Calculated properties

| compound | symmetry | method | result |
|---|---|---|---|
| rhombohedral Th3Pt3Sb4 (thorium platinum antimonide) | R3m, rhombohedral | r²SCAN+rVV10 | average volume per atom 28.7 Å3/atom |
| monoclinic LiBOF2 | Cc, monoclinic | PBE | average volume per atom 11.2 Å3/atom |
| tetragonal Cs2NiVCl6 (cesium nickel vanadium chloride) | I4/mmm, tetragonal | PBE | theoretical band gap Eg 0.00 eV |
| monoclinic Pt2SeBr2 | C2/c, monoclinic | r²SCAN+rVV10 | enthalpy of formation -0.31 eV per atom |